DFT results

W3MoRu12 (Pmm2), neutral Ru-on-W antisite (site 1 of 3), 32-atom cell by HSE06 → density of states within about 0.4 eV of the Fermi level 0.732 states/eV per atom
face-centered cubic gold, substitutional yttrium impurity (Y$_\text{Au}$), on 1 of 27 sublattice sites by mBEEF → density of states within about 0.4 eV of the Fermi level 0.314 states/eV per atom
monoclinic NbW$_3$CoNi$_3$Ge$_4$ (No. 6) by PBEsol → formation energy -0.21 eV/atom
rhombohedral BaLaPSe (No. 160) by r2SCAN → elastic constant C44 38.59 GPa, Poisson's ratio (Hill average) 0.250, longitudinal speed of sound in a polycrystal 4.394 km/s, transverse speed of sound in a polycrystal 2.537 km/s, elastic Debye temperature 263.8 K
hexagonal TaNi$_3$ (No. 194), neutral tantalum-on-nickel antisite defect (Ta$_\text{Ni}$), 24-site supercell, μ_Ni at the Ni-rich limit by r2SCAN → formation energy 3.19 eV
Al₂Cu₂NbTa (Amm2, No. 38), neutral Cu monovacancy (site 3 of 3), supercell of 36 atoms by HSE06 (remark: doubtful: the average over energy may be far from the value at the Fermi level itself, and can even change the other way) → density of states within about 0.4 eV of the Fermi level 0.470 states/eV per atom
Co2ZnGe (P4/mmm), (110) surface, 4.0 Å film by r2SCAN → density of states within about 0.2 eV of the Fermi level 0.676 states/eV per atom, spin polarisation near the Fermi level -34.81 %, largest spin moment on one atom 1.653 μB
tetragonal CoAgCu$_4$(110) slab (No. 99), slab thickness = 7.3 Å by WC → work function 4.29 eV